amorphous In-Ga-Zn oxide (In:Ga:Zn = 3:1:1), O atom (bonded to 3 In and 1 Zn; 3.27 Å from the defect) at interstitial H (charge -1; as a hydroxyl; nearest metals In at 2.6 Å, Zn at 2.8 Å, In at 2.8 Å, In at 2.9 Å and In at 3.0 Å) / DFT-r2SCAN (remark: not checked against measurements; a learned potential made the glass; it may ionize in a larger cell; metals trap two of the electrons, and in HSE06 such forms are almost never as stable as charge +1; includes a lasting rearrangement of the glass; without the cell's charged background, about 0.2 eV higher per unit of positive charge; with the core hole its sign may differ) / initial-state O 1s binding-energy shift (relative to its element's mean in the defect-free film): 0.28 eV / initial-state O 1s binding-energy shift (relative to the same atom without the defect): -0.13 eV
amorphous 1:2:1 indium-gallium-zinc oxide, O atom (bonded to 2 In and 2 Ga at 1.89 to 2.34 Å), melt-quench model no. 6, without defects / DFT-r2SCAN (remark: such values missed their lab check; a learned potential made the glass) / quadrupole coupling C_Q of ¹⁷O: -2.75 MHz / field-gradient asymmetry η: 0.55
β-gallium oxide, Re_Ga, charge +1, spin 3/2, on the Ga site with 6 O at a mean 2.00 Å, about Cs symmetry, nucleus: Ga with 6 O at 1.91 to 2.13 Å, 3.11 Å from the atom with the most spin, mean of 2 alike / DFT-HSE06 (remark: the isotropic part lacks core polarization) / principal ⁶⁹Ga hyperfine value (smallest in size): 46.7 MHz / principal ⁶⁹Ga hyperfine value (middle in size): 46.8 MHz / principal ⁶⁹Ga hyperfine value (largest in size): 50.6 MHz
TiN/o-Hf0.5Zr0.5O2/TiN stack in short circuit ((001)-oriented Pca2_1 film, N-terminated (111) electrodes), 8 cation planes thick, ordered alloy, rock-salt TiN strained to fit the film, abrupt single-domain model, polarization counted from cubic fluorite, with 1 O removed for each outermost cation at its top interface, polarized toward the top interface, planes counted from the interface that the polarization points away from / r2SCAN+rVV10 (remark: not checked against measurements; an electrode reconstructed) / mean cation Bader charge in cation plane 1: 2.61 e / mean cation Bader charge in cation plane 2: 2.67 e / mean cation Bader charge in cation plane 3: 2.67 e / mean cation Bader charge in cation plane 4: 2.67 e / mean cation Bader charge in cation plane 5: 2.67 e / mean cation Bader charge in cation plane 6: 2.67 e